Calculated properties

* CePu2O4 [Fd-3m]: HSE06 sizes of the largest moments within atomic spheres (Pu) 4.52 μB, sizes of the largest moments within atomic spheres (Ce) 1.06 μB
* Zr6C2O [Pnnm]: r²SCAN reflectance (450 nm) 40 %, reflectance (550 nm) 41 %, reflectance (633 nm) 48 %, reflectance (650 nm) 49 %